{"compound": "rhombohedral NdGa3(BO3)4 (neodymium gallium borate)", "space_group": "#146", "method": "r2SCAN+rVV10", "remark": "4f moments left out", "net magnetic moment μ [μ_B/atom]": 0.0}
{"compound": "cubic Mg3GaN", "space_group": "#221", "method": "r2SCAN meta-GGA", "net magnetic moment μ [μ_B/atom]": 0.0}
{"compound": "trigonal Li2SrSiO4 (lithium strontium orthosilicate)", "space_group": "#152", "method": "r2SCAN meta-GGA", "net magnetic moment μ [μ_B/atom]": 0.0}
{"compound": "monoclinic Ni5O6", "space_group": "#12", "method": "r2SCAN meta-GGA", "net magnetic moment μ [μ_B/atom]": 0.0}
{"compound": "tetragonal Zn2PI", "space_group": "#122", "method": "r2SCAN meta-GGA", "net magnetic moment μ [μ_B/atom]": 0.0}
{"compound": "orthorhombic dicobalt silicide", "method": "revTPSS", "remark": "the magnetic order is undecided", "net magnetic moment μ [μ_B/atom]": 0.2}
{"compound": "Mo2C", "space_group": "P-31m", "method": "r2SCAN meta-GGA", "net magnetic moment μ [μ_B/atom]": 0.0}
{"compound": "Ba3Si6O12N2", "space_group": "P-3", "method": "r2SCAN meta-GGA", "net magnetic moment μ [μ_B/atom]": 0.0}
{"compound": "hexagonal CrMoTe4", "space_group": "#187", "method": "r2SCAN+rVV10", "net magnetic moment μ [μ_B/atom]": 0.0}
{"compound": "rhombohedral Mn2(PO4)3", "space_group": "#148", "method": "r2SCAN+U", "remark": "the magnetic order is undecided", "net magnetic moment μ [μ_B/atom]": 0.1}
{"compound": "ThRhAl", "space_group": "P-62m", "method": "r2SCAN meta-GGA", "net magnetic moment μ [μ_B/atom]": 0.0}
{"compound": "Sr4BiAsO", "space_group": "I4mm", "method": "r2SCAN+rVV10", "net magnetic moment μ [μ_B/atom]": 0.0}
{"compound": "orthorhombic Na2ZnS2", "space_group": "#72", "method": "r2SCAN meta-GGA", "net magnetic moment μ [μ_B/atom]": 0.0}
{"compound": "CuNbF6", "space_group": "P42/mcm", "method": "r2SCAN+rVV10", "net magnetic moment μ [μ_B/atom]": 0.0}
{"compound": "trigonal Hf4NbSn3", "space_group": "#162", "method": "r2SCAN meta-GGA", "net magnetic moment μ [μ_B/atom]": 0.0}
{"compound": "orthorhombic Sc4TeS2", "space_group": "#63", "method": "r2SCAN meta-GGA", "net magnetic moment μ [μ_B/atom]": 0.0}